DFT results

When the aqueous cleavage of the Ge-S bond of Ge(OH)3-SGeH3 (a cluster model of sulfur-passivated germanium) by water (associative mechanism, in pure water, 3 extra water molecules treated explicitly) is calculated with ωB97M-V/SMD//B3LYP-D4 (remark: this method missed its lab check), the Gibbs energy of the reactant complex relative to the separated reactants (25 °C) is 14.6 kJ/mol, the Gibbs energy of the first transition state relative to the separated reactants (Ge-O forms and 2 H transfers, 25 °C) is 72.3 kJ/mol, the Gibbs energy of the intermediate relative to the separated reactants (adduct, 25 °C) is 72.0 kJ/mol, the Gibbs energy of the second transition state relative to the separated reactants (Ge-S breaks, 25 °C) is 90.3 kJ/mol and the Gibbs energy of the product complex relative to the separated reactants (25 °C) is 31.3 kJ/mol. When Si–Cl bond cleavage in SiCl<sub>3</sub>-Cl by H2O in aqueous solution (associative mechanism, in pure water, 3 extra water molecules treated explicitly) is calculated with ωB97M-V/C-PCM//B3LYP-D4 (remark: this method missed its lab check), the Gibbs energy of the reactant complex relative to the separated reactants (25 °C) is 29.0 kJ/mol, the Gibbs energy of the first transition state relative to the separated reactants (Si-O forms, 25 °C) is 47.8 kJ/mol, the Gibbs energy of the first intermediate relative to the separated reactants (adduct, 25 °C) is 20.4 kJ/mol, the Gibbs energy of the second transition state relative to the separated reactants (H transfer, 25 °C) is 28.0 kJ/mol, the Gibbs energy of the second intermediate relative to the separated reactants (adduct, 25 °C) is 11.0 kJ/mol and the Gibbs energy of the third transition state relative to the separated reactants (Si-Cl breaks, 25 °C) is 14.3 kJ/mol. When the aqueous cleavage of the Si-N bond of Si(NH2)3-NHSiH3 (a cluster model of silicon nitride) by H2F3⁻ (3 further explicit waters, etchant at 1 mol/L, associative path) is calculated with PBE0-D3(BJ)/SMD//B3LYP-D4 (remark: this method missed its lab check), the Gibbs energy of the reactant complex relative to the separated reactants (25 °C) is -6.6 kJ/mol, the Gibbs energy of the first transition state relative to the separated reactants (Si-F forms, 25 °C) is 21.6 kJ/mol, the Gibbs energy of the first intermediate relative to the separated reactants (adduct, 25 °C) is -41.2 kJ/mol, the Gibbs energy of the second transition state relative to the separated reactants (2 H transfers, 25 °C) is -5.5 kJ/mol, the Gibbs energy of the second intermediate relative to the separated reactants (adduct, 25 °C) is -27.9 kJ/mol and the Gibbs energy of the third transition state relative to the separated reactants (Si-N breaks, 25 °C) is -4.0 kJ/mol. When HBr-induced splitting of GeH<sub>2</sub>(OH)-TeGeH<sub>3</sub> (GeTe model cluster) at its Ge–Te bond under aqueous conditions (direct mechanism with no adduct intermediate, 3 additional explicit waters, preformed etchant complex at 1 mol/L) is calculated with r2SCAN-D4/SMD//B3LYP-D4 (remark: this method missed its lab check), the Gibbs energy of the reactant complex relative to the separated reactants (25 °C) is 14.3 kJ/mol and the Gibbs energy of the product complex relative to the separated reactants (25 °C) is 53.7 kJ/mol. We ran PBE0-D3(BJ)/SMD//B3LYP-D4 on the aqueous TaO(OH)<sub>2</sub>-OTaO(OH)<sub>2</sub> + H<sub>2</sub>O<sub>2</sub> reaction (Ta–O cleaved, etchant O–O bond preserved, Ta<sub>2</sub>O<sub>5</sub> cluster model) (3 additional explicit H₂O, etchant at 1 mol L⁻¹, path starting with binding of the new group at the metal center) (remark: this method missed its lab check; includes the metal's uptake of water; the metal may hold too few waters; forms with a further bridge, which can be much lower, were left out) and found that its Gibbs energy of the reactant complex relative to the separated reactants (25 °C) is -50.5 kJ/mol, its Gibbs energy of the first transition state relative to the separated reactants (Ta-O forms, 25 °C) is -27.9 kJ/mol, its Gibbs energy of the first intermediate relative to the separated reactants (with the bond whole and a new group other than water on the metal, 25 °C) is -39.1 kJ/mol, its Gibbs energy of the second intermediate relative to the separated reactants (with the bond whole and a new group other than water on the metal, 25 °C) is -57.7 kJ/mol, its Gibbs energy of the third transition state relative to the separated reactants (Ta-O forms and H transfer, 25 °C) is -30.3 kJ/mol and its Gibbs energy of the third intermediate relative to the separated reactants (with the bond whole and a new group other than water on the metal, 25 °C) is -87.6 kJ/mol. We ran PBE0-D3(BJ)/SMD//B3LYP-D4 on the wet-etch step in which aqueous HF<sub>2</sub>⁻ breaks the Si-Ge bond of Si(OSiH<sub>3</sub>)<sub>2</sub>(GeH<sub>3</sub>)-GeH<sub>3</sub> (cluster model for SiGe with native oxide on top) (associative attack at 1 molar etchant, with 3 more water molecules included explicitly) (remark: this method missed its lab check) and found that its Gibbs energy of the reactant complex relative to the separated reactants (25 °C) is 32.5 kJ/mol, its Gibbs energy of the first transition state relative to the separated reactants (Si-F forms, 25 °C) is 52.0 kJ/mol, its Gibbs energy of the first intermediate relative to the separated reactants (adduct, 25 °C) is 42.4 kJ/mol, its Gibbs energy of the second transition state relative to the separated reactants (Si-Ge breaks, 25 °C) is 50.4 kJ/mol, its Gibbs energy of the second intermediate relative to the separated reactants (with the bond broken and a new group on the center, 25 °C) is 32.4 kJ/mol and its Gibbs energy of the third transition state relative to the separated reactants (H transfer, 25 °C) is 55.3 kJ/mol. When the B-O bond-breaking step in the acid hydrolysis of borosilicate glass by aqueous H<sub>3</sub>O⁺ (cluster model BF<sub>2</sub>-OSi(OH)<sub>3</sub>) (associative attack at 1 molar etchant, with 3 more water molecules included explicitly) is calculated with r2SCAN-D4/SMD//B3LYP-D4 (remark: this method missed its lab check; probably too high, as the hydronium must stay beside the bond), the Gibbs energy of the reactant complex relative to the separated reactants (25 °C) is 25.7 kJ/mol, the Gibbs energy of the first transition state relative to the separated reactants (B-O forms and H transfer, 25 °C) is 23.7 kJ/mol, the Gibbs energy of the first intermediate relative to the separated reactants (adduct, 25 °C) is -0.4 kJ/mol, the Gibbs energy of the second intermediate relative to the separated reactants (adduct, 25 °C) is 6.0 kJ/mol and the Gibbs energy of the product complex relative to the separated reactants (25 °C) is 7.2 kJ/mol. When Si-C bond breaking by H<sub>3</sub>PO<sub>4</sub> in the water-solvated SiF<sub>3</sub>-CH<sub>3</sub> cluster model of a low-permittivity organosilicate (associative attack at 1 molar etchant, with 3 more water molecules included explicitly) is calculated with PBE0-D3(BJ)/SMD//B3LYP-D4 (remark: this method missed its lab check), the Gibbs energy of the reactant complex relative to the separated reactants (25 °C) is 32.8 kJ/mol, the Gibbs energy of the first transition state relative to the separated reactants (Si-O forms, 25 °C) is 44.3 kJ/mol, the Gibbs energy of the intermediate relative to the separated reactants (adduct, 25 °C) is 39.7 kJ/mol, the Gibbs energy of the second transition state relative to the separated reactants (Si-O forms, Si-C breaks and H transfer, 25 °C) is 154.4 kJ/mol and the Gibbs energy of the product complex relative to the separated reactants (25 °C) is -37.2 kJ/mol.